With DFT-PBE, we obtain for BHf4Mo2N (space group No. 164) an average volume per atom of 16.1 Å^3/atom. With PBE+D3, we obtain for AsGa2N (space group No. 115) (sheared by +2.25% between the [001] and [110] axes) a calculated energy band gap of 0.00 eV. With PBE+U, we obtain for Ba2Mn3O8Y (space group No. 123) an average volume per atom of 13.3 Å^3/atom. Calculations on Pb6S5Se (space group P2/m) with DFT-PBEsol (remark: doubtful: the gap is so narrow that the bands may be inverted) yield a hole conductivity effective mass (directional harmonic mean) of 0.108 m_0. Calculations on Ir2N (space group No. 194) with RPBE yield a mean density of states in a window of roughly ±0.2 eV centred on E_F of 0.936 states/eV per atom. Calculations on YScO3 (space group Pnma) (+3% biaxial strain in the (001) plane) with DFT-PBE yield a m_e* of 1.31 m_0. Calculations on MoN2Nb (space group No. 25) with MACE-MPA-0 (machine-learned potential) (remark: without LO-TO splitting) yield an ω_max(Γ) of 554 cm-1. With GFN1-xTB (tight binding), we obtain for wurtzite GeSi (space group No. 186) a C44 of 29.94 GPa.